DFT results

1. Ba₂LaV₃O₁₁ in P2₁/c, no. 14: DFT-r2SCAN Ba 5p orbital occupancy per atom 6.0, DOS-weighted average of E − E_VBM over occupied Ba 5p states -9.90 eV, La 5d orbital occupancy per atom 1.1, DOS-weighted average of E − E_VBM over occupied La 5d states -2.39 eV, La 4f orbital occupancy per atom 0.2, DOS-weighted average of E − E_VBM over occupied La 4f states -1.42 eV
2. UAu₂Al₂ in P4/nmm, no. 129: DFT-r2SCAN U 6d orbital occupancy per atom 2.6, normalized first moment of the occupied U 6d projected density of states about EF -2.52 eV, U 5f orbital occupancy per atom 3.0, normalized first moment of the occupied U 5f projected density of states about EF -0.48 eV, Au 5d orbital occupancy per atom 9.5, normalized first moment of the occupied Au 5d projected density of states about EF -5.54 eV
3. Sr4SnRuO8 in P4/mmm: DFT-r2SCAN O 2p orbital occupancy per atom 5.2, normalized first moment of the occupied O 2p projected density of states about EF -3.61 eV
4. C₁₀H₉Cl₂HgN₃ in P1̄, no. 2: r2SCAN+rVV10 H 1s orbital occupancy per atom 0.7, DOS-weighted average of E − E_VBM over occupied H 1s states -6.34 eV, Cl 3p orbital occupancy per atom 5.6, DOS-weighted average of E − E_VBM over occupied Cl 3p states -2.00 eV
5. NaBaSeF in P4/nmm, no. 129: r2SCAN+rVV10 Ba 5p orbital occupancy per atom 6.0, DOS-weighted average of E − E_VBM over occupied Ba 5p states -11.72 eV, Se 4p orbital occupancy per atom 5.4, DOS-weighted average of E − E_VBM over occupied Se 4p states -0.72 eV, F 2p orbital occupancy per atom 5.8, DOS-weighted average of E − E_VBM over occupied F 2p states -4.20 eV
6. Zr₄Nb₂Al₃C₃ in C2/c, no. 15: DFT-r2SCAN C 2p orbital occupancy per atom 3.2, normalized first moment of the occupied C 2p projected density of states about EF -3.59 eV
7. Ni₄RuZn₅ in Pmmm, no. 47: DFT-r2SCAN Ni 3d orbital occupancy per atom 9.1, normalized first moment of the occupied Ni 3d projected density of states about EF -1.74 eV, Ru 4d orbital occupancy per atom 7.7, normalized first moment of the occupied Ru 4d projected density of states about EF -2.18 eV, Zn 3d orbital occupancy per atom 10, normalized first moment of the occupied Zn 3d projected density of states about EF -7.33 eV
8. EuRu₄B₄ in I4₁/acd, no. 142: DFT-r2SCAN Eu 5d orbital occupancy per atom 1.9, normalized first moment of the occupied Eu 5d projected density of states about EF -3.54 eV, Eu 4f orbital occupancy per atom 6.6, normalized first moment of the occupied Eu 4f projected density of states about EF -0.62 eV, Ru 4d orbital occupancy per atom 7.2, normalized first moment of the occupied Ru 4d projected density of states about EF -2.82 eV
9. C₄₀H₂₄N₂Ni₂O₁₀ in P1̄, no. 2: r2SCAN+rVV10 C 2p orbital occupancy per atom 2.6, DOS-weighted average of E − E_VBM over occupied C 2p states -5.14 eV, O 2p orbital occupancy per atom 4.7, DOS-weighted average of E − E_VBM over occupied O 2p states -3.91 eV
10. Ga₂UBr₆ in P2₁/c, no. 14: r2SCAN+U Ga 4s orbital occupancy per atom 2.0, DOS-weighted average of E − E_VBM over occupied Ga 4s states -2.79 eV, Ga 4p orbital occupancy per atom 0.9, U 6d orbital occupancy per atom 2.2, U 5f orbital occupancy per atom 2.8, DOS-weighted average of E − E_VBM over occupied U 5f states -0.80 eV
11. La₂NF₂ in P3̄m1, no. 164: r2SCAN+rVV10 La 5d orbital occupancy per atom 1.4, normalized first moment of the occupied La 5d projected density of states about EF -3.42 eV, La 4f orbital occupancy per atom 0.2, normalized first moment of the occupied La 4f projected density of states about EF -3.58 eV, N 2p orbital occupancy per atom 4.0, normalized first moment of the occupied N 2p projected density of states about EF -3.26 eV
12. FeUO₄ in Pca2₁, no. 29: r2SCAN+U Fe 3d orbital occupancy per atom 6.1, DOS-weighted average of E − E_VBM over occupied Fe 3d states -3.53 eV, U 6d orbital occupancy per atom 1.6, DOS-weighted average of E − E_VBM over occupied U 6d states -5.03 eV, U 5f orbital occupancy per atom 2.4, DOS-weighted average of E − E_VBM over occupied U 5f states -3.38 eV
13. C₉H₁₃N₅O₃ in P1̄, no. 2: r2SCAN+rVV10 N 2p orbital occupancy per atom 3.6, DOS-weighted average of E − E_VBM over occupied N 2p states -5.42 eV
14. NdCu2Ge2 in I4/mmm: DFT-r2SCAN Ge 4p orbital occupancy per atom 3.2, normalized first moment of the occupied Ge 4p projected density of states about EF -3.36 eV
15. C₁₈H₂₀Cl₆N₂O₂Pt in P1̄, no. 2: r2SCAN+rVV10 C 2p orbital occupancy per atom 2.8, DOS-weighted average of E − E_VBM over occupied C 2p states -4.61 eV, O 2p orbital occupancy per atom 5.0, DOS-weighted average of E − E_VBM over occupied O 2p states -3.85 eV, Cl 3p orbital occupancy per atom 5.4, DOS-weighted average of E − E_VBM over occupied Cl 3p states -1.47 eV
16. Hf₃Pt₄Bi₂Sb₂ in I4̄2m, no. 121: DFT-r2SCAN Hf 5d orbital occupancy per atom 2.9, DOS-weighted average of E − E_VBM over occupied Hf 5d states -2.88 eV, Pt 5d orbital occupancy per atom 8.9, DOS-weighted average of E − E_VBM over occupied Pt 5d states -4.08 eV, Bi 6s orbital occupancy per atom 1.7, DOS-weighted average of E − E_VBM over occupied Bi 6s states -11.38 eV